Simulation summary

Within r²SCAN, a Zn atom (bonded to 4 O at 1.90 to 2.07 Å) (the lower in coupling of 2 such) in amorphous Ga-Zn oxide (Ga:Zn = 1:5) (defect-free, quenched sample 5) (remark: such values missed their lab check; a learned potential made the glass) is found to have a C_Q(⁶⁷Zn) of 22.3 MHz and a quadrupole asymmetry parameter η of 0.87.

Within HSE06 on r²SCAN geometries, a Zn atom (bonded to 4 O at 1.96 to 2.07 Å) in amorphous In-Zn mixed oxide with a molar In-to-Zn ratio of 1:5 (defect-free, quenched sample 3) (remark: such values missed their lab check; a learned potential made the glass) is found to have a C_Q(⁶⁷Zn) of 27.1 MHz.

A Zn atom (bonded to 4 O at 1.91 to 2.01 Å) in amorphous In-Zn mixed oxide with a molar In-to-Zn ratio of 5:1 (defect-free, quenched sample 6) was studied in HSE06 on r²SCAN geometries (remark: such values missed their lab check; a learned potential made the glass), where its C_Q(⁶⁷Zn) equals 19.0 MHz.

A Zn atom (bonded to 5 O; 2.48 Å from the defect) at interstitial H (charge -1; as a hydroxyl; nearest metals Zn at 2.5 Å, In at 2.8 Å, Zn at 2.9 Å, Zn at 3.1 Å and In at 3.1 Å) in amorphous In-Zn mixed oxide with a molar In-to-Zn ratio of 1:2 was studied in r²SCAN (remark: such values missed their lab check; a learned potential made the glass; it may ionize in a larger cell; metals trap two of the electrons, and in HSE06 such forms are almost never as stable as charge +1), where its C_Q(⁶⁷Zn) equals 10.4 MHz and its quadrupole asymmetry parameter η equals 0.80.